{"formula": "BPSG oxide with atomic ratios B/Si = 3/14 and P/Si = 2/14 (simulation cell Si₂₈B₆P₄O₇₅)", "case": "one triplet O2 molecule", "xc": "PBE0-D3(BJ) on r²SCAN+rVV10 geometries", "remark": "not checked against measurements; the glass is a bond-switching model; the search can miss sites where the gas takes an electron or reacts", "barrier to permeation (highest point of the easiest path through the glass, relative to the free gas, median over 5 cells) [eV]": 0.69, "barrier to diffusion (highest point of the easiest path through the glass, relative to the lowest site, median over 5 cells) [eV]": 0.83}
{"formula": "organosilicate glass (SiCOH) with one methyl group to three Si (modelled as Si30C10O55H30)", "case": "one H2O molecule, at one cell's bottleneck, in a ring of 13 Si and 13 O atoms, centred 1.35 Å from the nearest atom of the undisturbed glass, closest contact H to O 1.80 Å", "xc": "PBE0-D3(BJ) on r²SCAN+rVV10 geometries", "remark": "not checked against measurements; the glass is a bond-switching model; one of the path's saddles is unconfirmed, so the barrier may be too low; a lower path may be missing", "barrier to permeation (highest point of the easiest path through the glass, relative to the free gas) [eV]": 0.06, "barrier to diffusion (highest point of the easiest path through the glass, relative to the lowest site) [eV]": 0.47}
{"formula": "amorphous SiO₂ (low density)", "case": "one CH4 molecule, at the bottleneck of one simulation cell, within a ring of 9 Si and 9 O, centered 2.6 Å from the nearest atom of the unperturbed glass, shortest contact H···O 2.38 Å", "xc": "PBE0-D3(BJ) on r²SCAN+rVV10 geometries", "remark": "not checked against measurements; the glass is a bond-switching model", "barrier to permeation (highest point of the easiest path through the glass, relative to the free gas) [eV]": 0.17, "barrier to diffusion (highest point of the easiest path through the glass, relative to the lowest site) [eV]": 0.48}
{"formula": "non-crystalline Si₄O₅N₂", "case": "one H2O molecule, bottleneck of one cell, ring = 8 Si + 4 N + 4 O, d(bottleneck center–nearest atom) = 1.59 Å in the unperturbed host, guest–host d_min = 1.38 Å for H···O", "xc": "PBE0-D3(BJ) on r²SCAN+rVV10 geometries", "remark": "not checked against measurements; a learned potential made the glass; for the intact gas, which may also react with the glass", "barrier to permeation (highest point of the easiest path through the glass, relative to the free gas) [eV]": 0.89, "barrier to diffusion (highest point of the easiest path through the glass, relative to the lowest site) [eV]": 1.56}
{"formula": "hydrogenated amorphous carbon (a-C:H) with 36% H (modelled as C96H54)", "case": "one CO molecule, at one cell's bottleneck, centred 1.75 Å from the nearest atom of the undisturbed glass, closest contact O to H 1.78 Å", "xc": "PBE0-D3(BJ) on r²SCAN+rVV10 geometries", "remark": "not checked against measurements; the glass is a bond-switching model; for the intact gas, which may also react with the glass", "barrier to permeation (highest point of the easiest path through the glass, relative to the free gas) [eV]": 1.91, "barrier to diffusion (highest point of the easiest path through the glass, relative to the lowest site) [eV]": 2.21}
{"formula": "porous low-k organosilicate glass (SiCOH) with two methyl groups per three Si atoms (simulated as Si₂₇C₁₈O₄₅H₅₄)", "case": "one H2O molecule, at the bottleneck in one periodic cell, closest contact 1.98 Å between H of the gas and O of the glass, opening centred 2.07 Å from the nearest atom of the undisturbed structure", "xc": "r²SCAN+rVV10", "remark": "this method missed its lab check on average over such films; the glass is a bond-switching model", "barrier to permeation (highest point of the easiest path through the glass, relative to the free gas) [eV]": -0.33, "barrier to diffusion (highest point of the easiest path through the glass, relative to the lowest site) [eV]": 0.13, "zero-point correction to the barrier to permeation [eV]": 0.09}
{"formula": "Si₂₈B₂₄N₅₄C₈H₁₀ model of amorphous SiBCN with 8 at.% hydrogen", "case": "one H2 molecule, at the bottleneck of one cell, ring of 4 Si, 5 B and 9 N atoms, centered 1.78 Å from the nearest atom of the unperturbed glass, shortest contact H–H 1.84 Å", "xc": "r²SCAN on r²SCAN+rVV10 geometries", "remark": "not checked against measurements; the glass is a bond-switching model; for the intact gas, which may also react with the glass", "barrier to permeation (highest point of the easiest path through the glass, relative to the free gas) [eV]": 0.19, "barrier to diffusion (highest point of the easiest path through the glass, relative to the lowest site) [eV]": 0.26}
{"formula": "amorphous SiO₂ containing one OH for every six silicon atoms (simulated as Si₃₆O₇₅H₆)", "case": "one Kr atom, bottleneck site of one supercell, within a ring formed by 10 Si and 10 O atoms, centred 0.55 Å from the closest atom of the undistorted network, shortest contact Kr···H = 2.52 Å", "xc": "rev-vdW-DF2 on r²SCAN+rVV10 geometries", "remark": "not checked against measurements; the glass is a bond-switching model", "barrier to permeation (highest point of the easiest path through the glass, relative to the free gas) [eV]": 2.23, "barrier to diffusion (highest point of the easiest path through the glass, relative to the lowest site) [eV]": 2.50}
{"formula": "hydrogenated amorphous silicon carbonitride (SiCN:H) with 39% H (modelled as Si36N22C28H54)", "case": "one HCl molecule", "xc": "r²SCAN+rVV10", "remark": "not checked against measurements; the glass is a bond-switching model; for the intact gas, which may also react with the glass; in some cells what the saddle joins is unconfirmed, or the top is approximate, as no saddle converged, or the gas reacts beyond the saddle, or one of the path's saddles is unconfirmed, so the barrier may be too low", "barrier to permeation (highest point of the easiest path through the glass, relative to the free gas, median over 5 cells) [eV]": 0.66, "barrier to permeation with zero-point energy (highest point of the easiest path through the glass, relative to the free gas, median over 5 cells) [eV]": 0.72, "barrier to diffusion (highest point of the easiest path through the glass, relative to the lowest site, median over 5 cells) [eV]": 1.04, "barrier to diffusion with zero-point energy (highest point of the easiest path through the glass, relative to the lowest site, median over 5 cells) [eV]": 1.03}
{"formula": "amorphous fluorinated silicon oxide (SiOF) with 7 at.% fluorine (simulation cell Si₃₆F₈O₆₈)", "case": "one H2O molecule, at the bottleneck of one simulation cell, within a ring of 8 Si and 8 O, centered 2.32 Å from the nearest atom of the unperturbed glass, shortest contact H···O 1.85 Å", "xc": "rev-vdW-DF2 on r²SCAN+rVV10 geometries", "remark": "not checked against measurements; the glass is a bond-switching model", "barrier to permeation (highest point of the easiest path through the glass, relative to the free gas) [eV]": -0.03, "barrier to diffusion (highest point of the easiest path through the glass, relative to the lowest site) [eV]": 0.37}
{"formula": "Si₄₀O₄₀N₁₈C₁₀H₁₄ model of amorphous SiOCN with 11 at.% hydrogen", "case": "one NO molecule, at the bottleneck in one periodic cell, closest contact 2.02 Å between N of the gas and H of the glass, opening centred 1.88 Å from the nearest atom of the undisturbed structure", "xc": "PBE0-D3(BJ) on r²SCAN+rVV10 geometries", "remark": "not checked against measurements; the glass is a bond-switching model; the search can miss sites where the gas takes an electron or reacts; the gas only turns or shifts at the saddle", "barrier to permeation (highest point of the easiest path through the glass, relative to the free gas) [eV]": 0.08, "barrier to diffusion (highest point of the easiest path through the glass, relative to the lowest site) [eV]": 0.39}
{"formula": "hydrogenated amorphous silicon carbide (a-SiC:H, 42 at.% H, Si₄₀C₄₄H₆₀ cell)", "case": "one HF molecule, single-cell bottleneck, center-to-nearest-atom distance 1.13 Å in the pristine glass, closest gas–glass approach 1.68 Å between H and H", "xc": "PBE0-D3(BJ) on r²SCAN+rVV10 geometries", "remark": "not checked against measurements; the glass is a bond-switching model", "barrier to permeation (highest point of the easiest path through the glass, relative to the free gas) [eV]": 0.74, "barrier to diffusion (highest point of the easiest path through the glass, relative to the lowest site) [eV]": 1.16}
{"formula": "organosilicate glass (SiCOH) with CH3/Si = 1 (Si₂₂C₂₂O₃₃H₆₆ model)", "case": "one H2 molecule, single-cell bottleneck, center-to-nearest-atom distance 2.13 Å in the pristine glass, closest gas–glass approach 2.26 Å between H and H", "xc": "r²SCAN on r²SCAN+rVV10 geometries", "remark": "not checked against measurements; the glass is a bond-switching model", "barrier to permeation (highest point of the easiest path through the glass, relative to the free gas) [eV]": 0.21, "barrier to diffusion (highest point of the easiest path through the glass, relative to the lowest site) [eV]": 0.24}
{"formula": "non-crystalline Ga₂O₃", "case": "one H2 molecule, at the bottleneck of one simulation cell, within a ring of 5 Ga and 5 O, centered 1.83 Å from the nearest atom of the unperturbed glass, shortest contact H···O 1.72 Å", "xc": "r²SCAN on r²SCAN+rVV10 geometries", "remark": "not checked against measurements; a learned potential made the glass; bonds of the glass change; for the intact gas, which may also react with the glass", "barrier to permeation (highest point of the easiest path through the glass, relative to the free gas) [eV]": 1.75, "barrier to diffusion (highest point of the easiest path through the glass, relative to the lowest site) [eV]": 1.38}
{"formula": "hydrogenated amorphous silicon nitride (SiN:H) with 20% H (modelled as Si44N62H26)", "case": "one Ne atom, at one cell's bottleneck, in a ring of 9 Si and 9 N atoms, centred 1.43 Å from the nearest atom of the undisturbed glass, closest contact Ne to H 1.96 Å", "xc": "r²SCAN on r²SCAN+rVV10 geometries", "remark": "not checked against measurements; the glass is a bond-switching model", "barrier to permeation (highest point of the easiest path through the glass, relative to the free gas) [eV]": 0.97, "barrier to diffusion (highest point of the easiest path through the glass, relative to the lowest site) [eV]": 0.92}
{"formula": "non-crystalline Al₂O₃", "case": "one Kr atom", "xc": "PBE0-D3(BJ) on r²SCAN+rVV10 geometries", "remark": "not checked against measurements; a learned potential made the glass; in some cells the gas only turns or shifts at the saddle, or one of the path's saddles is unconfirmed, so the barrier may be too low, or a lower path may be missing, or the top is approximate, as no saddle converged", "barrier to permeation (highest point of the easiest path through the glass, relative to the free gas, median over 5 cells) [eV]": 6.23, "barrier to diffusion (highest point of the easiest path through the glass, relative to the lowest site, median over 5 cells) [eV]": 4.62}
{"formula": "phosphosilicate glass with one P to eight Si (modelled as Si32P4O74)", "case": "one H2 molecule, at one cell's bottleneck, in a ring of 9 Si, 1 P and 10 O atoms, centred 2.29 Å from the nearest atom of the undisturbed glass, closest contact H to O 2.24 Å", "xc": "rev-vdW-DF2 on r²SCAN+rVV10 geometries", "remark": "not checked against measurements; the glass is a bond-switching model", "barrier to permeation (highest point of the easiest path through the glass, relative to the free gas) [eV]": 0.33, "barrier to diffusion (highest point of the easiest path through the glass, relative to the lowest site) [eV]": 0.50}
{"formula": "amorphous Si3N4", "case": "one He atom, at one cell's bottleneck, in a ring of 4 Si and 4 N atoms, centred 1.85 Å from the nearest atom of the undisturbed glass, closest contact He to N 2.02 Å", "xc": "r²SCAN+rVV10", "remark": "not checked against measurements; a learned potential made the glass", "barrier to permeation (highest point of the easiest path through the glass, relative to the free gas) [eV]": 2.49, "barrier to diffusion (highest point of the easiest path through the glass, relative to the lowest site) [eV]": 2.31, "zero-point correction to the barrier to permeation [eV]": 0.11}
{"formula": "hydrogenated amorphous silicon carbonitride (a-SiCN:H, 21 at.% H, Si₄₆N₃₂C₂₆H₂₈ cell)", "case": "one H2O molecule, bottleneck of a single cell, ring of 4 Si + 3 C + 1 N, center 1.4 Å from nearest unperturbed host atom, min. contact H–C 1.51 Å", "xc": "r²SCAN+rVV10", "remark": "not checked against measurements; the glass is a bond-switching model; for the intact gas, which may also react with the glass; a lower path may be missing", "barrier to permeation (highest point of the easiest path through the glass, relative to the free gas) [eV]": 5.34, "barrier to diffusion (highest point of the easiest path through the glass, relative to the lowest site) [eV]": 5.90, "zero-point correction to the barrier to permeation [eV]": 0.13}
{"formula": "amorphous silicon oxycarbide with 9% C and no H (modelled as Si42C10O64)", "case": "one NH3 molecule, at one cell's bottleneck, in a ring of 9 Si, 2 C and 7 O atoms, centred 1.57 Å from the nearest atom of the undisturbed glass, closest contact H to O 1.70 Å", "xc": "r²SCAN+rVV10", "remark": "not checked against measurements; the glass is a bond-switching model; for the intact gas, which may also react with the glass", "barrier to permeation (highest point of the easiest path through the glass, relative to the free gas) [eV]": 1.76, "barrier to diffusion (highest point of the easiest path through the glass, relative to the lowest site) [eV]": 2.64, "zero-point correction to the barrier to permeation [eV]": 0.20}
{"formula": "non-crystalline Si₂N₂O", "case": "one Ne atom, bottleneck of one cell, ring = 7 Si + 6 N + 1 O, d(bottleneck center–nearest atom) = 1.86 Å in the unperturbed host, guest–host d_min = 2.14 Å for Ne···O", "xc": "r²SCAN on r²SCAN+rVV10 geometries", "remark": "not checked against measurements; a learned potential made the glass", "barrier to permeation (highest point of the easiest path through the glass, relative to the free gas) [eV]": 1.88, "barrier to diffusion (highest point of the easiest path through the glass, relative to the lowest site) [eV]": 1.68}